RuCoNi (#11), (100) surface, 8.7 Å film by PBEsol -> density of states within about 0.2 eV of the Fermi energy 1.583 states/eV per atom, spin polarization around the Fermi energy -16.95 %, largest single-site spin moment (m_max) 1.427 Bohr magnetons
AuCd (R-3m), (11-20) surface, 10.5 Å film by LDA -> density of states within about 0.2 eV of the Fermi energy 0.416 states/eV per atom
CaPd2As2 (I4/mmm) by LDA -> density of states within about 0.2 eV of the Fermi energy 0.387 states/eV per atom
CrCoCu (Imm2), (010) surface, 8.7 Å film by LDA (remark: doubtful) -> density of states within about 0.2 eV of the Fermi energy 1.489 states/eV per atom
TaInPI (#156) by LDA -> density of states within about 0.2 eV of the Fermi energy 0.570 states/eV per atom, average Fermi velocity 2.607 10⁵ m/s
Ni2AuAg (C2/m), (010) surface, 5.5 Å film by LDA -> density of states within about 0.2 eV of the Fermi energy 1.522 states/eV per atom, spin polarization around the Fermi energy -71.04 %, largest single-site spin moment (m_max) 0.606 Bohr magnetons
δ-TiH2 (#225), (110) surface, 7.7 Å film by WC -> density of states within about 0.2 eV of the Fermi energy 0.493 states/eV per atom
NbRu2Al (P4/mmm), (110) surface, 8.7 Å film by PBEsol -> density of states within about 0.2 eV of the Fermi energy 0.521 states/eV per atom
PtSb2 (P-3m1) by PBEsol -> density of states within about 0.2 eV of the Fermi energy 0.554 states/eV per atom, average Fermi velocity 9.197 10⁵ m/s
Au, (111) thin film, about 12 Å thick by BLYP -> density of states within about 0.2 eV of the Fermi energy 0.297 states/eV per atom
CoAl6 (#12) by PBEsol -> density of states within about 0.2 eV of the Fermi energy 0.437 states/eV per atom
Lu (#194), (10-10) surface, 12.2 Å film by PBE -> density of states within about 0.2 eV of the Fermi energy 1.669 states/eV per atom
PtNi3 (#123) by PBEsol -> density of states within about 0.2 eV of the Fermi energy 1.624 states/eV per atom, spin polarization around the Fermi energy -67.48 %, largest single-site spin moment (m_max) 0.748 Bohr magnetons
TiPt, (100) thin film, about 9 Å thick, with Au for the outermost Pt by PBEsol -> density of states within about 0.2 eV of the Fermi energy 1.248 states/eV per atom
LaCuSbO (#129) by PW91 (remark: doubtful: it relaxed to a cell whose proportions differ from the given one's by over 8%) -> density of states within about 0.2 eV of the Fermi energy 0.430 states/eV per atom
Pt, (001) film, about 10 Å thick, with Rh for the outermost Pt by PBE -> density of states within about 0.2 eV of the Fermi energy 2.114 states/eV per atom
orthorhombic IrSi, (001) surface, 12.5 Å film by PBE -> density of states within about 0.2 eV of the Fermi energy 0.460 states/eV per atom
orthorhombic PdSn, (100) surface, 12.3 Å film by PBE -> density of states within about 0.2 eV of the Fermi energy 0.410 states/eV per atom
Co2ZrSi2 (I4/mmm) by LDA -> density of states within about 0.2 eV of the Fermi energy 0.522 states/eV per atom
TiZrC2 (P4/mmm), (110) surface, 20.5 Å film by PW91 -> density of states within about 0.2 eV of the Fermi energy 0.142 states/eV per atom
Co2NiSi6 (#164), (11-20) surface, 3.8 Å film by r2SCAN+rVV10 -> density of states within about 0.2 eV of the Fermi energy 0.476 states/eV per atom
TiCoNiSi6 (#107), (100) surface, 3.6 Å film by r2SCAN (remark: doubtful) -> density of states within about 0.2 eV of the Fermi energy 0.232 states/eV per atom
CuGaAl (#216), (110) surface, 12.2 Å film by LDA (remark: doubtful) -> density of states within about 0.2 eV of the Fermi energy 0.325 states/eV per atom
NiSi2 (#225), (111) surface, 15.7 Å film by WC -> density of states within about 0.2 eV of the Fermi energy 0.328 states/eV per atom